When Na4AgI5 (sodium silver iodide) (R-3m) is calculated with HISS, the calculated largest gap near E_F is 4.222 eV and the calculated E_gap (HOMO-LUMO) is 4.222 eV.
When an In dopant on a Si site (5-fold site) in Ca2Pt4GaSi3 (calcium platinum gallium silicide) (C222) (site fraction 1/9) is calculated with DFT-PBEsol, the cell length a is 6.319 Å, the unit-cell edge length b is 5.706 Å, the unit cell dimension c is 9.897 Å, the avg. dopant–NN distance (5 neighbors) is 2.685 Å and the relative change in volume per atom is 2.402 %.
When Cd4ZnSe2Te3 (010) (Imm2) (4.4 Å thick layer) is calculated with DFT (r2SCAN), the calculated band gap is 2.08 eV.
When Mo3N2 (R-3m) is calculated with SevenNet-0 (machine-learned potential), the compression modulus is 340 GPa.
We ran hybrid DFT (HSE06) on BaYTeSeH (Pmmm) and found that its formation energy referenced to the P4/mmm phases of BaYSe2H and BaYTe2H is 24.46 meV/atom.
We ran r2SCAN+D3(BJ) on TiGeTe6 (C2/m) and found that its ΔE_f is -0.34 eV per atom.
When a (100) film of Mn2ZrGe2 (about 8 Å thick (on the ordered crystal's own axes), with Ti for the outermost Mn) is calculated with PBEsol+DMFT, the largest lasting magnetic moment of any d shell in the paramagnetic regime is 0.687 μB, the maximum instantaneous local moment of a d shell is 2.109 μB and the quasiparticle mass renormalization is 1.422.
When RbLi2BiCl6 (rubidium lithium bismuth chloride) (R-3) is calculated with SevenNet-l3i5 (machine-learned potential), the volume is 31.1 Å³/atom.
When a neutral O vacancy (site 1 of 2) in CaTi4O8 (calcium titanium oxide) (R-3m) (26-atom simulation cell) is calculated with DFT (r2SCAN), the D(E) averaged from about 0.4 eV below to about 0.4 eV above E_F is 0.582 states/eV per atom.
When Ga substituting for Cu in Pt7Cu (Fm-3m) (1 in 4) is calculated with DFT-PBEsol, the D(E) averaged from about 0.4 eV below to about 0.4 eV above E_F is 1.075 states/eV per atom.
When a neutral Sc vacancy (site 3 of 3) in Y2Sc3InN6 (yttrium scandium indium nitride) (C2) (36-atom simulation cell) is calculated with DFT (r2SCAN), the calculated largest gap near E_F is 1.587 eV and the calculated E_gap (HOMO-LUMO) is 0.000 eV.
We ran r2SCAN+SOC on a neutral Ca vacancy in Ca-V-Ir compound Ca2VIr3 (P63/mmc) (vs. pure elements, 36 atoms/cell) (remark: doubtful: it includes the strain energy of another functional's geometry) and found that its formation enthalpy is 2.70 eV.